Simulation summary

When Pt replacing Ga in GaP (charge -2, spin 1/2, about Cs symmetry, nucleus: P with 1 Pt at 2.32 Å and 3 Ga at 2.33 to 2.34 Å, 2.32 Å from the atom with the most spin) is calculated with r2SCAN on HSE06 geometries (remark: the isotropic part lacks core polarization), the isotropic hfcc a(³¹P) is 431 MHz and the b(³¹P) (A∥ = a + 2b) is 55.4 MHz.
When Pt on In's site in zinc-blende InP (space group F-43m) (charge +1, spin 1, about Cs symmetry, nucleus: P with 1 Pt at 2.32 Å and 3 In at 2.61 to 2.64 Å, 2.32 Å from the atom with the most spin) is calculated with PBEsol on HSE06 geometries (remark: the ground state is unsure; rough, as it's sensitive to the k-mesh; the isotropic part lacks core polarization; in a test radical the isotropic part was over 25% off the all-electron value), the isotropic hfcc a(³¹P) is 17.7 MHz and the b(³¹P) (A∥ = a + 2b) is -7.52 MHz.